Computed values

[r2SCAN+rVV10] AlGe2Si2As in No. 31: bulk elastic modulus = 82 GPa
[r2SCAN+rVV10] ZnGaAl2 in No. 123: bulk elastic modulus = 83 GPa
[r2SCAN meta-GGA] AlRhO3 in No. 12: bulk elastic modulus = 199 GPa
[r2SCAN meta-GGA] Sm2GeO5 in No. 62: bulk elastic modulus = 146 GPa
[r2SCAN meta-GGA] ordered Ba0.5Ca0.5Cu2O4 in No. 65: bulk elastic modulus = 77 GPa
[DFT (PBEsol)] Co2NiGaGe2 in No. 65: bulk elastic modulus = 170 GPa
[r2SCAN+rVV10] SrIn2As2 in No. 194: bulk elastic modulus = 53 GPa
[r2SCAN+rVV10] Bi4CdS7 in No. 164: bulk elastic modulus = 39 GPa
[r2SCAN+U] Cs2CoO3 in No. 63: bulk elastic modulus = 36 GPa
[r2SCAN+U] Ba2SrY2Cu2PtO10 in No. 12: bulk elastic modulus = 116 GPa
[r2SCAN meta-GGA] K3La2O4 in No. 164: bulk elastic modulus = 45 GPa
[r2SCAN meta-GGA] Zn2ScAlO5 in No. 194: bulk elastic modulus = 181 GPa
[DFT (PBEsol)] α-tungsten carbide: bulk elastic modulus = 410 GPa [experimental value: bulk modulus 439 GPa (hexagonal)]
[r2SCAN+rVV10] K3TaSeS3 in No. 161: bulk elastic modulus = 19 GPa
[r2SCAN+rVV10] Ca3HfSn2N6 in No. 164: bulk elastic modulus = 170 GPa
[DFT (PBEsol)] Mo8O15N in No. 1: bulk elastic modulus = 276 GPa